DFT results

TaSi2 (P6222), dissolved Mg, rich limits set by the pure elements or spontaneous vacancies, ignoring other compounds | PBEsol on r²SCAN geometries (remark: the same calculation in r2SCAN missed its lab check) | equilibrium activation energy of diffusion by Si vacancies, from its most stable site (Ta-rich): 2.33 eV | equilibrium activation energy of diffusion by Si vacancies, from its most stable site (Si-rich): 3.81 eV
WSi2 (I4/mmm), dissolved Sn, rich limits set by the pure elements or spontaneous vacancies, ignoring other compounds | PBEsol on r²SCAN geometries (remark: the same calculation in r2SCAN missed its lab check; may not be converged with the cell's size; this route is in doubt) | equilibrium activation energy of diffusion by Si vacancies, from its most stable site (W-rich): 2.03 eV | equilibrium activation energy of diffusion by Si vacancies, from its most stable site (Si-rich): 2.70 eV
NiSi (Pnma), Al solute, chemical potentials bounded by the elemental phases or spontaneous vacancy formation, competing compounds not considered | RPBE on r²SCAN geometries (remark: the same calculation in r2SCAN missed its lab check; this route is in doubt) | equilibrium activation energy of diffusion by Si vacancies, from its most stable site (Ni-rich): 1.95 eV | equilibrium activation energy of diffusion by Si vacancies, from its most stable site (Si-rich): 2.88 eV